Simulation summary

Formula & Space group & System & Functional & Remark & Result \\
\hline
AlInB₈P₆Sb₄ & Pm & uniaxially strained by +2% along [010] & M06-SX & - & computed band gap E_g 0.83 eV \\
Zn₃Hg₅S₈ & Pm & - & PET-OMAD-S (machine-learned potential) & - & Voigt–Reuss–Hill shear modulus 20.84 GPa; E_Hill 56.42 GPa; ν_H 0.353; isotropic aggregate V_P 3.724 km/s; transverse acoustic velocity v_T in polycrystalline form 1.774 km/s; Debye temperature (elastic) 209.5 K \\
Y₃C & R3̄m & at a pressure of 1.5 GPa & OFR2 & - & D(E) averaged from about 0.2 eV below to about 0.2 eV above E_F 1.075 states/eV per atom; mean carrier speed at the Fermi energy 1.849 10⁵ m/s \\
ScMnNS & P4/mmm & - & DFT (PBEsol) & - & computed band gap E_g 0.00 eV \\
MnAu₉Ni₂ & P4/mmm & - & OFR2 & - & D(E) averaged from about 0.4 eV below to about 0.4 eV above E_F 0.778 states/eV per atom; spin polarisation of the electronic states near the Fermi level 9.48 %; maximum local spin moment 4.152 μB \\
Mn2Co5 & R-3m & - & DFT (PBEsol) & - & D(E) averaged from about 0.2 eV below to about 0.2 eV above E_F 1.324 states/eV per atom; spin polarisation of the electronic states near the Fermi level -39.76 %; maximum local spin moment 1.630 μB \\
Ta₅Fe & P4/mmm & - & EAM (force field) & - & wavenumber of the lowest-lying optical phonon at the Brillouin zone centre (negative if imaginary) 66.28 1/cm \\
Ag₂NiAu & P4/mmm & at a pressure of 1.5 GPa & DFT-LDA & doubtful: the average over energy may be far from the value at the Fermi level itself, and can even change the other way & D(E) averaged from about 0.2 eV below to about 0.2 eV above E_F 0.580 states/eV per atom \\
Ta₂Pt₉Ni & P4/mmm & - & HSE06 hybrid DFT & - & magnetic moment 0.12 Bohr magnetons per atom \\
CaCoS₂O₈ & C2/m & uniaxially strained by +1% along [100] & HSE06 hybrid DFT & - & computed band gap E_g 4.96 eV \\
ZrMo2SnTe8 & P2/m & at 4 GPa & HSE06 hybrid DFT & - & D(E) averaged from about 0.4 eV below to about 0.4 eV above E_F 0.360 states/eV per atom \\
C₂₄H₁₂B₂N₄S₄ & P1̄ & at a pressure of 1.5 GPa & HSE06+D3(BJ) & - & computed direct band gap 1.228 eV \\